With DFT (PBEsol), we obtain for the (11-20) face of rhombohedral HfCaN2 [R-3m] (d_slab = 11.4 Å) an E_vac − E_VBM of 3.14 eV.
With BEEF-vdW, we obtain for Ta at the Mo position (TaMo) in a sheet of MgTeMoO6 (substitution level 1/4) an E_vac − E_VBM of 7.93 eV.
Calculations on the (100) face of tetragonal BiLaO2Te [I4mm] (d_slab = 6.1 Å) with r2SCAN+D4 yield an E_vac − E_VBM of 4.60 eV.
Calculations on the (11-20) face of trigonal FeBaO6I [P312] (d_slab = 7.9 Å) with HSE06 hybrid DFT (remark: not the ground state) yield an E_vac − E_VBM of 6.78 eV.
Calculations on the (100) surface of Ag3PTe4 [Pmn21] (4.3 Å film) with HSE06 hybrid DFT yield an E_vac − E_VBM of 5.04 eV.
With r2SCAN meta-GGA, we obtain for the (11-20) face of rhombohedral SnPbTe2 [R-3m] (d_slab = 4.5 Å) an E_vac − E_VBM of 4.81 eV.
With r2SCAN meta-GGA, we obtain for the (11-20) face of trigonal Al2In2P3As [P3m1] (d_slab = 4.0 Å) an E_vac − E_VBM of 5.93 eV.
Calculations on the (11-20) face of trigonal CdMgSSe [P3m1] (d_slab = 4.2 Å) with mBEEF yield an E_vac − E_VBM of 6.74 eV.
Calculations on the (010) face of orthorhombic Mg3S2Se [Immm] (d_slab = 5.3 Å) with HSE06 hybrid DFT yield an E_vac − E_VBM of 5.80 eV.
Calculations on the (11-20) face of trigonal Ag2SrSeTe [P3m1] (d_slab = 6.8 Å) with HSE06 hybrid DFT yield an E_vac − E_VBM of 4.81 eV.
With HSE06 hybrid DFT, we obtain for the (110) face of cubic BiHgBaNa [F-43m] (d_slab = 8.5 Å) an E_vac − E_VBM of 3.61 eV.
Calculations on a sheet of hafnium(IV) sulfide with sX-LDA yield an E_vac − E_VBM of 6.85 eV.
With DFT-LDA, we obtain for a sheet of Sc2Sb2STe5 (remark: doubtful) an E_vac − E_VBM of 5.34 eV.
Calculations on a sheet of InGa3TeSe3 [Cm] (1 layer) with rVV10 (remark: doubtful) yield an E_vac − E_VBM of 5.49 eV.
With r2SCAN meta-GGA, we obtain for the (101) surface of La2PdO2 [I4/mmm] (11.3 Å film) an E_vac − E_VBM of 2.00 eV.
With rev-vdW-DF2, we obtain for the (010) face of orthorhombic IrAsTe [Pca21] (d_slab = 6.2 Å) an E_vac − E_VBM of 5.28 eV.
Calculations on the (010) face of monoclinic B4PAs2Sb [Cm] (d_slab = 3.4 Å) with r2SCAN meta-GGA yield an E_vac − E_VBM of 5.52 eV.
With r2SCAN+D4, we obtain for the (100) face of orthorhombic sodium aurate [Cmcm] (d_slab = 3.6 Å) an E_vac − E_VBM of 5.01 eV.
Calculations on a sheet of monoclinic Mo2WSe4Te2 [Cm] (1L) with TASK (remark: doubtful) yield an E_vac − E_VBM of 5.44 eV.
Calculations on the (100) face of orthorhombic Zn2MgS3 [Cmc21] (d_slab = 5.8 Å) with HISS yield an E_vac − E_VBM of 7.64 eV.
With AM05, we obtain for the (110) face of tetragonal ordered Sr0.75Ca0.25S [P4/mmm] (d_slab = 14.7 Å) an E_vac − E_VBM of 4.12 eV.
Calculations on the (11-20) surface of FrNbF6 [R-3] (12.2 Å film) with TM yield an E_vac − E_VBM of 9.40 eV.
When ZnTe (F-43m) is measured, the ionisation energy is 5.79 eV. With DFT (PBEsol), we obtain for the (100) face of tetragonal zinc telluride [P42/mnm] (d_slab = 11.1 Å) an E_vac − E_VBM of 5.27 eV.
With DFT (PBEsol), we obtain for the (010) face of monoclinic Ga2InScN4 [C2/m] (d_slab = 6.3 Å) an E_vac − E_VBM of 4.40 eV.